Simulation summary

According to GGA-PBEsol, tetragonal BaSnN2 (space group P4/nmm, No. 129) has a volume of 17.6 Å³/atom. According to TASK, HfAl2Mn3 (space group P4/mmm) (+3.6% shear strain between [100] and [001]) has a net magnetic moment of 1.66 μB/atom. At the PBEsol on HSE06 bands+SOC level, rhombohedral CdZnSeTe (space group R3m, No. 160) shows a hole mobility at 300 K (in the basal plane) of 181.3 cm²/(V s), a hole mobility at 300 K (along c) of 44.95 cm²/(V s), a hole mobility at 300 K (in the strained plane, on average) of 113.1 cm²/(V s) and a hole mobility at 300 K (normal to the strained plane) of 181.3 cm²/(V s). According to B3LYP, monoclinic KNaCdO2 (space group C2/m, No. 12) (at the lattice parameters of RbNaCdO2) has a lowest optical phonon at the zone centre (negative if imaginary) of 37.69 cm⁻¹. According to r²SCAN, Be3CdSe2Te2 (space group C2) has a mean electronic relative permittivity of 6.605 and a long-wavelength refractive index (mean over directions) of 2.570. At the HSE level, triclinic AgMnInS3 (space group P1, No. 1) (biaxial ε∥ = +2%, (001) plane) shows a calculated band gap of 1.66 eV. According to vdW-DF2, orthorhombic Cu3Ni3Sn2 (space group Fmmm, No. 69) has a density of states within about 0.4 eV of the Fermi level of 0.592 states/eV per atom. At the HSE12s level, MnP-type PtGe (biaxial ε∥ = +1.5%, (001) plane) shows a density of states within about 0.2 eV of the Fermi level of 0.197 states/eV per atom, an energy relative to the unstrained cell of 5.680 meV/atom and a mean in-plane stress, positive in tension of 3.624 GPa.